DFT results

Task: estimate the HSE06 on r2SCAN geometries result for an O atom (bonded to 3 In; 3.72 Å from the defect) at interstitial H (charge -1; as H on metal; nearest metals Ga at 1.8 Å, In at 1.8 Å, Zn at 2.9 Å, In at 3.0 Å and In at 3.3 Å) in amorphous In-Ga-Zn oxide (In:Ga:Zn = 3:1:2) (remark: such values missed their lab check; a learned potential made the glass; usually not the lowest form at this charge; the sign means little, as η is near 1).
Answer: NQCC C_Q for ¹⁷O 3.45 MHz

Task: estimate the r²SCAN result for an O atom (bonded to 1 In, 1 Ga and 1 Zn; 3.96 Å from the defect) at an O vacancy holding one H (charge -1; as H on metal; the missing O was bonded to 1 In and 2 Ga; nearest metals Ga at 1.6 Å, In at 2.1 Å, Ga at 2.5 Å, Zn at 3.4 Å and In at 3.5 Å) in a-InGaZnO4 (low density, 5.53 g/cc) (remark: such values missed their lab check; a learned potential made the glass; metals trap two of the electrons, and in HSE06 such forms are almost never as stable as charge +1; includes a lasting rearrangement of the glass).
Answer: NQCC C_Q for ¹⁷O 4.94 MHz and electric field gradient asymmetry parameter 0.56

Task: estimate the LAK on r2SCAN geometries result for an O atom (bonded to 3 In at 2.02 to 2.15 Å) in amorphous In-Ga-Zn-O (In:Ga:Zn = 2:2:1) (pristine structure from quench run 8) (remark: such values missed their lab check; a learned potential made the glass).
Answer: NQCC C_Q for ¹⁷O 6.65 MHz

Task: estimate the HSE06 on r2SCAN geometries result for an O atom (bonded to 4 Zn; 3.91 Å from the defect) at interstitial H (charge +1; as a hydroxyl; nearest metals Zn at 2.4 Å, Zn at 2.4 Å, Zn at 2.6 Å, Zn at 2.7 Å and Zn at 2.7 Å) in a-InZnO (In:Zn = 1:5) (remark: such values missed their lab check; a learned potential made the glass).
Answer: NQCC C_Q for ¹⁷O 0.91 MHz